Calculated properties

1. Ba₃Ag₂Zn₂Sb₄ (P-3m1, #164): r2SCAN+rVV10 real part ε1 of the complex permittivity for 633 nm light 17, ε2 at 633 nm 19
2. CrPd₄Pt (Pmmm, #47): DFT (r2SCAN) average volume per atom 14.8 Å³ per atom
3. Ra₂B₂O₅ (P-1, #2): DFT (r2SCAN) conduction-band effective mass at 4° to the b direction 0.40 m_0, conduction-band effective mass normal to that direction 0.46 m_0
4. Ag2GeS3 (Imm2): DFT (r2SCAN) B/G 4.94, speed of sound (longitudinal) 3.91 km s⁻¹, transverse sound velocity 1.56 km s⁻¹, Debye-averaged speed of sound 1.77 km s⁻¹, T_Debye 187 K, minimum lattice thermal conductivity 0.49 W/(m K)